At the r²SCAN+SOC level, CaSn2Te3 (space group Immm) shows a hole mass (harmonic mean over directions) of 0.113 m_e.